DFT results

MgZn3SeTe3 [P3m1] by PBEsol → min. optical phonon freq. at Γ (imag. as negative) 31.39 cm^-1